## orthorhombic BN [Fmm2, no. 42], -2% uniaxial strain along [010]
rev-vdW-DF2 results
energy difference ΔE with respect to the unstrained lattice: 0.600 meV atom⁻¹
uniaxial stress (+ tensile, − compressive): -0.812 GPa

## orthorhombic Al5PAs3Sb [Imm2, no. 44], +2.4% biaxial strain in the (001) plane
PET-OMat-S (machine-learned potential) results
energy difference ΔE with respect to the unstrained lattice: 8.404 meV atom⁻¹
mean in-plane stress σ∥ (positive = tensile): 2.267 GPa

## Zn5S3SeTe [Imm2], -0.5% biaxial strain in the (001) plane
PBEsol results
energy difference ΔE with respect to the unstrained lattice: 0.341 meV atom⁻¹
mean in-plane stress σ∥ (positive = tensile): -0.399 GPa

## Sc2InGaN4 [I4/mmm], -1.5% biaxial strain in the (001) plane
MACE-MPA-0 (machine-learned potential) results
energy difference ΔE with respect to the unstrained lattice: 5.816 meV atom⁻¹
mean in-plane stress σ∥ (positive = tensile): -5.596 GPa

## elpasolite Cs2AgInCl6, +1% uniaxial strain along [111]
PBEsol results
energy difference ΔE with respect to the unstrained lattice: 0.230 meV atom⁻¹
uniaxial stress (+ tensile, − compressive): 0.301 GPa

## Ni6As2P [P-6], +2.25% biaxial strain in the (0001) plane, other dimensions held
SevenNet-l3i5 (machine-learned potential) results
energy difference ΔE with respect to the unstrained lattice: 13.15 meV atom⁻¹
mean in-plane stress σ∥ (positive = tensile): 7.173 GPa

## monoclinic magnesium cadmium zinc oxide MgCdZn2O4 [Cm, no. 8], -1.5% uniaxial strain along [010]
PET-OMat-S (machine-learned potential) results
energy difference ΔE with respect to the unstrained lattice: 1.005 meV atom⁻¹
uniaxial stress (+ tensile, − compressive): -1.591 GPa

## cubic perovskite BaTiO3, +1.8% shear strain between [001] and [110]
CHGNet 0.3.0 (machine-learned potential) results
energy difference ΔE with respect to the unstrained lattice: 1.234 meV atom⁻¹
shearing stress: 1.687 GPa

## R8 Si [R-3, no. 148], -0.5% biaxial strain in the (0001) plane
SCC-DFTB (tight binding) results
energy difference ΔE with respect to the unstrained lattice: 0.598 meV atom⁻¹
mean in-plane stress σ∥ (positive = tensile): -1.055 GPa

## wurtzite GaAs, -1.5% biaxial strain in the (0001) plane
PBE results
energy difference ΔE with respect to the unstrained lattice: 5.488 meV atom⁻¹
mean in-plane stress σ∥ (positive = tensile): -2.407 GPa

## orthorhombic Fe-Pt-Pd-Ni compound FePtPdNi [Pmmm, no. 47], -1.2% biaxial strain in the (010) plane
EAM (force field) results
energy difference ΔE with respect to the unstrained lattice: 2.163 meV atom⁻¹
mean in-plane stress σ∥ (positive = tensile): -2.297 GPa

## trigonal Ge2InGaTe5 [P3m1, no. 156], -2% biaxial strain in the (0001) plane
rev-vdW-DF2 results
energy difference ΔE with respect to the unstrained lattice: 5.603 meV atom⁻¹
mean in-plane stress σ∥ (positive = tensile): -1.613 GPa